DFT results

We ran LDA on AgZn3Ba4Ge4 (I-42m) and found that its density of states within about 0.4 eV of the Fermi level is 0.371 states/eV per atom. We ran LDA on Sn3Ag6Au2Cu (C2/m) and found that its density of states within about 0.4 eV of the Fermi level is 0.310 states/eV per atom. We ran PBEsol on Ga2NiCo (P4/mmm) and found that its density of states within about 0.4 eV of the Fermi level is 0.577 states/eV per atom, its spin polarisation near the Fermi level is -4.94 % and its largest spin moment on one atom is 0.517 μB. When ZrPtSTe3 (Pm) is calculated with MS-PBEl, the density of states within about 0.4 eV of the Fermi level is 0.238 states/eV per atom. When IrPdO4 (Cmmm) is calculated with vdW-DF, the density of states within about 0.4 eV of the Fermi level is 0.627 states/eV per atom, the spin polarisation near the Fermi level is 11.83 % and the largest spin moment on one atom is 0.340 μB. We ran MS0 on Pt4Nb (I4/m) and found that its density of states within about 0.4 eV of the Fermi level is 0.979 states/eV per atom. We ran BEEF-vdW on Zr2Ta3TiN6 (R32) and found that its density of states within about 0.4 eV of the Fermi level is 0.407 states/eV per atom. We ran r²SCAN on Bi2V2Nb3Ti (I4mm) and found that its density of states within about 0.4 eV of the Fermi level is 0.720 states/eV per atom, its highest zone-centre vibration of the computed cell is 257.0 cm⁻¹ and its energy of mixing from Ti2VBi and Nb2VBi in the P4/mmm structure is -3.291 meV/atom. We ran LDA on YLa3 (Pm-3m) and found that its density of states within about 0.4 eV of the Fermi level is 1.419 states/eV per atom, its shear modulus (Hill average) is 20.86 GPa, its Young's modulus (Hill average) is 52.08 GPa, its highest zone-centre vibration of the computed cell is 123.9 cm⁻¹, its Poisson's ratio (Hill average) is 0.248 and its longitudinal speed of sound in a polycrystal is 3.073 km/s. When Co4Cr (I4/m) is calculated with mBEEF (remark: doubtful), the density of states within about 0.4 eV of the Fermi level is 0.846 states/eV per atom, the spin polarisation near the Fermi level is -46.16 % and the largest spin moment on one atom is 2.650 μB. When Pd2TiMg (Immm) is calculated with HISS, the density of states within about 0.4 eV of the Fermi level is 0.575 states/eV per atom. We ran r²SCAN on Al8AuPt3 (Pm-3m) and found that its density of states within about 0.4 eV of the Fermi level is 0.354 states/eV per atom and its highest zone-centre vibration of the computed cell is 329.8 cm⁻¹. We ran r2SCAN+rVV10 on PdNi5V2 (I4/mmm) and found that its density of states within about 0.4 eV of the Fermi level is 0.930 states/eV per atom, its spin polarisation near the Fermi level is 77.56 %, its largest spin moment on one atom is 1.208 μB and its energy of mixing from VPd3 and VNi3 in the Pm-3m structure is 45.34 meV/atom. When In3MgNi2Rh2 (Fmmm) is calculated with WC, the density of states within about 0.4 eV of the Fermi level is 0.540 states/eV per atom. We ran LDA on W2LaSiGeC (P4mm) and found that its density of states within about 0.4 eV of the Fermi level is 0.436 states/eV per atom. We ran HSE06+D3(BJ) on PtTeSe (P2/m) and found that its density of states within about 0.4 eV of the Fermi level is 0.247 states/eV per atom.